Calculated properties

| crystal | space group | system | method | remark | result | measured |
|---|---|---|---|---|---|---|
| free-standing (011) slab of polar orthorhombic (Pca21) HfO$_2$ with 8 cation layers | - | polar c axis, +1.5% in-plane biaxial strain, unpassivated | r2SCAN+rVV10 | not checked against measurements | E$_{rel}$ of the parent bulk at equal strain (ref. unstrained bulk m-phase, P21/c) 63.0 meV per cation | - |
| gas-phase dissociative ionization e⁻ + FeCpH(CO)2 → FeH(CO)2 + Cp⁺ + 2 e⁻ | - | - | B2GP-PLYP-D3(BJ)//ωB97X-D3(BJ) | not checked against measurements; the double hybrid and the other functionals disagree; a ground state's spin is unsure; spin-contaminated | thermochemical onset at 0 K 13.63 eV | - |
| silicon-I | - | zirconium at an interstitial site ($\mathrm{Zr_{i}}$), μ$_{tot}$(q = +1) = 3 μB, μ$_{tot}$(q = 0) = 2 μB | DD-r2SCAN | the spin is unsure | donor level (+/0) above E$_v$ 0.83 eV; donor level (+/0) below E$_c$ 0.32 eV | Si (Fd-3m): defect level below the conduction band 0.42 eV (single crystal, for Zr, donor, interstitial, DLTS) |
| InGaZnO$_4$ (IGZO) | P2/m, no. 10 | defect pair of an oxygen interstitial and a tungsten substitutional on indium ($\mathrm{O_{i}}$–$\mathrm{W_{In}}$), Ga and Zn ordered in rows, charge +1, on the In site with 6 O at 2.17 to 2.23 Å, atom: O with 1 W at 1.99 Å, 2 In at 2.08 Å and 4 O at 2.29 to 2.39 Å, part of the defect | HSE06 ΔSCF on r2SCAN geometries | such values missed their lab check | ΔE$_B$(O 1s) relative to the perfect-crystal O site average 0.00 eV | - |
| HfZrO$_4$ (HZO) | P2$_1$, no. 4 | bismuth substitutional on zirconium ($\mathrm{Bi_{Zr}}$), atomically ordered alloy, each species in equilibrium with its pure elemental phase | HSE | a hybrid suits this metal reservoir poorly; not checked against measurements | defect formation enthalpy with the Fermi energy at midgap 8.04 eV; stable charge state q at midgap E$_F$ -1 e; defect formation energy of the +1 charge state for E$_F$ at the valence band edge 6.94 eV; defect formation energy of the -1 charge state for E$_F$ at the valence band edge 10.92 eV | - |
| β-silicon nitride | - | iron at an interstitial site ($\mathrm{Fe_{i}}$), charge +1, spin 3/2, about S6 symmetry, nucleus: Si with 4 N at 1.72 to 1.75 Å, 2.8 Å from the atom with the most spin, mean of 6 alike | r2SCAN on HSE06 geometries | - | Voronoi atomic spin population ρ -0.006 electrons | - |
| gaseous MgI2⁺ | - | doublet, cation of: magnesium diiodide | ωB97X-D3(BJ) | - | central atom–ligand distance d(Mg–I) 2.542 Å; angle subtended at Mg by two I atoms 82 degrees | - |
| GaN (0001) face bearing H$_2$O on one in four first-layer Ga atoms and OH on all the others, once it has adsorbed 7.6 HCl/nm² | - | removal of one surface atom as GaCl3(g), 1.05 nm² surface cell | RPBE//r2SCAN+rVV10 | not checked against measurements; a rebuilt layer, which a real surface needn't reach; an upper bound; the polar slab has an unscreened field; the starting surface has a lower form | ΔE$_{removal}$ at the most favorable site found, with any ligands drawn from the surface 0.61 eV | - |
| gas-phase dissociative ionization e⁻ + Bi(vinyl) → Bi + C2H3⁺ + 2 e⁻ | - | - | B2GP-PLYP-D3(BJ)//ωB97X-D3(BJ) | not checked against measurements | thermochemical onset at 0 K 10.74 eV | - |
| gas-phase electron-impact dissociative ionization e + BHI₂ → BI₂⁺ + H + 2e | - | - | r2SCAN-D4//ωB97X-D3(BJ) | not checked against measurements | thermochemical onset at 0 K 10.98 eV | - |
| gas-phase reaction YCp2(iBu) → YCp2 + iBu | - | - | a collision-limit estimate on ωB97M(2)//PBE0-D3(BJ) | not checked against measurements | common logarithm of an upper bound on the high-pressure-limit rate constant in s⁻¹ at 200 °C -10.4; common logarithm of an upper bound on the high-pressure-limit rate constant in s⁻¹ at 300 °C -4.9; common logarithm of an upper bound on the high-pressure-limit rate constant in s⁻¹ at 400 °C -1.0 | - |
| amorphous InGaZnO_x (In/Ga/Zn molar ratio 3/1/2) | - | In atom (bonded to 5 O; to 4 O without the defect; 3.76 Å from the defect) at interstitial H (charge -1; as H on metal; nearest metals Ga at 1.6 Å, In at 2.2 Å, Zn at 3.2 Å, Zn at 3.3 Å and Zn at 3.3 Å) | r²SCAN | such values missed their lab check, which had only other elements; a learned potential made the glass; usually not the lowest form at this charge | nuclear quadrupole interaction constant C_Q(¹¹⁵In) 244 MHz; asymmetry parameter of the nuclear quadrupole interaction 0.79 | - |
| Rh (rhodium metal) | Fm$\bar{3}$m, no. 225 | Cd substituting for Rh at the (111) coherent twin boundary | r²SCAN | not checked against measurements | segregation energy at the site closest to the fault plane (negative = bound) -0.070 eV | - |
| Pt | Fm-3m | free-standing 3.05 nm thick (110) film, 22 atomic layers, 300 K, current along [1-10] | RPBE on rescaled PBEsol geometries | not checked against measurements | G$_{ball}$/W 73.2 G₀/nm; ballistic conductance normalised to cross-sectional area 1.83 ×10¹⁵ S/m²; Sharvin conductance per unit area relative to the bulk value 0.909; (σ/τ)/(σ/τ)_bulk at equal constant τ 0.752 | - |
| conversion of surface-bound Al(CH$_3$)$_3$ and WCl$_5$ into surface-bound Al(CH$_3$)$_3$Cl and WCl$_4$ on W(110) | - | - | harmonic transition-state theory on rev-vdW-DF2 | this method missed its lab check on barriers; a bond is so stretched that an adsorbate may be little more than its pieces; only an estimate, as no saddle converged | lg(k$_{rev}$/s⁻¹) at 300 °C, site-normalised, unit coverages 3.1 | - |
| one Nb atom on a free-standing pristine WSe$_2$ monolayer with the trigonal prismatic 1H structure | - | - | RPBE on r2SCAN+rVV10 geometries | not checked against measurements; assumes that the spin changes freely; a lower state that displaces an atom of the sheet isn't counted | through-plane migration barrier across the sheet from the deepest site 0.75 eV | - |